DFT results

bare (110)-oriented tungsten surface, surface W atom (bonded to 10 W, and to F of the adsorbate; level with the adsorbate-free surface's top heavy atom; one of 8 alike) beside the adsorbed product of the step WF4* → WF3* + F* (earlier: WF6 dissociates at its bond to F, then the fragment gives F to the face), coverage 0.88 per nm² by r2SCAN ΔSCF on r2SCAN+rVV10 geometries (remark: its lab check passed, but had no case like this; the product may have lower forms) => W 4f7/2 core-level binding energy (CLBE, Fermi-level reference, aligned to one measured peak) 31.41 eV, tungsten 4f7/2 core-electron binding energy shift (ΔCEBE) from the same level in the substrate 0.02 eV, W 4f7/2 XPS shift due to initial-state effects, measured from the substrate's own peak 0.19 eV, final-state (screening) contribution to the W 4f7/2 binding energy shift from the substrate line -0.17 eV